trigonal RbCaUBr6 [P-31c] / r2SCAN+U / depth of the opposite-spin VBM below the overall VBM 2.54 eV / energy of the other spin channel's band edge above the conduction band minimum 0.51 eV
monoclinic NaTl2NpBr6 [P21/c] / r2SCAN+U / depth of the opposite-spin VBM below the overall VBM 1.08 eV / energy of the other spin channel's band edge above the conduction band minimum 0.51 eV
rhombohedral Cs4EuSn3Se9 [R3] / r2SCAN+rVV10 / depth of the opposite-spin VBM below the overall VBM 1.91 eV / energy of the other spin channel's band edge above the conduction band minimum 0.01 eV
monoclinic PbYbF7 [P21] / r2SCAN / depth of the opposite-spin VBM below the overall VBM 0.99 eV / energy of the other spin channel's band edge above the conduction band minimum 1.21 eV
inverse spinel NiFe2O4 [Imma] / r2SCAN+U / depth of the opposite-spin VBM below the overall VBM 0.65 eV / energy of the other spin channel's band edge above the conduction band minimum 0.67 eV
rhombohedral Cs2U3PuO12 [R-3m] / r2SCAN+U / depth of the opposite-spin VBM below the overall VBM 0.75 eV / energy of the other spin channel's band edge above the conduction band minimum 0.02 eV
hexagonal CsNpTe2 [P63/mmc] / r2SCAN+rVV10 / depth of the opposite-spin VBM below the overall VBM 1.15 eV / energy of the other spin channel's band edge above the conduction band minimum 0.43 eV
monoclinic KNa2CrF6 [P21/c] / r2SCAN+U / depth of the opposite-spin VBM below the overall VBM 2.30 eV / energy of the other spin channel's band edge above the conduction band minimum 0.83 eV
tetragonal UOAt [P4/nmm] / r2SCAN+rVV10 / depth of the opposite-spin VBM below the overall VBM 2.68 eV / energy of the other spin channel's band edge above the conduction band minimum 0.31 eV
RbCeZn2Br8 [R-3] / r2SCAN+U / depth of the opposite-spin VBM below the overall VBM 0.27 eV / energy of the other spin channel's band edge above the conduction band minimum 0.85 eV
triclinic Rb2KWCl8 [P-1] / r2SCAN+U+rVV10 / depth of the opposite-spin VBM below the overall VBM 0.01 eV / energy of the other spin channel's band edge above the conduction band minimum 0.60 eV
monoclinic RbK2CeCl6 [P21/c] / r2SCAN+U / depth of the opposite-spin VBM below the overall VBM 2.26 eV / energy of the other spin channel's band edge above the conduction band minimum 0.83 eV
orthorhombic LaCeTi2O6 [Pmn21] / r2SCAN+U / depth of the opposite-spin VBM below the overall VBM 3.30 eV / energy of the other spin channel's band edge above the conduction band minimum 0.43 eV
Fe2Ti3W(PO4)6 [P1] / r2SCAN+U / depth of the opposite-spin VBM below the overall VBM 2.49 eV / energy of the other spin channel's band edge above the conduction band minimum 0.13 eV
tetragonal Cs2CuI2Br4 [I4/mmm] / r2SCAN+rVV10 / depth of the opposite-spin VBM below the overall VBM 0.36 eV / energy of the other spin channel's band edge above the conduction band minimum 0.02 eV
MgCoO3 [Pnma] / r2SCAN+U / depth of the opposite-spin VBM below the overall VBM 0.28 eV / energy of the other spin channel's band edge above the conduction band minimum 0.50 eV